- initially clean GaAs(110) after adsorption of 3.0 Cl atoms per nm², reaction Cl(g) → Cl(surface), surface area of 1.35 nm² per cell: RPBE//r2SCAN+rVV10 (remark: r2SCAN+rVV10 missed its lab check on metals; a rebuilt layer, which a real surface needn't reach) coverage-averaged reaction energy, 0 → this coverage -2.86 eV
- Br-covered Si(111) at 2.6 Br atoms/nm², starting from the clean (2×2) reconstruction with adatoms and rest atoms, reaction 1/2 Br2(g) → Br(surface), surface area of 1.53 nm² per cell: RPBE//r2SCAN+rVV10 (remark: r2SCAN+rVV10 missed its lab check on metals) coverage-averaged reaction energy, 0 → this coverage -1.97 eV, mean reaction energy between 1.3 nm⁻² and this coverage -2.03 eV
- rearranged bare β-Si3N4(0001) after hydrogen adsorption to a coverage of 9.3 nm⁻², reaction H(g) → H(surface), surface area of 1.50 nm² per cell: HSE06//r2SCAN+rVV10 (remark: not checked against measurements; a rebuilt layer, which a real surface needn't reach; its edge-sharing tetrahedra may be unusually reactive) coverage-averaged reaction energy, 0 → this coverage -3.53 eV
- initially clean Ge(100)-p(2×2) with buckled dimers after adsorption of 3.1 S atoms per nm², reaction 1/2 S2(g) → S(surface), surface area of 1.28 nm² per cell: rev-vdW-DF2//r2SCAN+rVV10 (remark: r2SCAN+rVV10 missed its lab check on metals; a rebuilt layer, which a real surface needn't reach) coverage-averaged reaction energy, 0 → this coverage -1.65 eV, mean reaction energy between 1.6 nm⁻² and this coverage -1.57 eV